Calculated properties

GaNbS2Se2 (Pm, no. 6), isolated sheet, 2-layer slab | r²SCAN+rVV10 (remark: doubtful: the smearing may have much effect on the result) | electron affinity (EA) 5.45 eV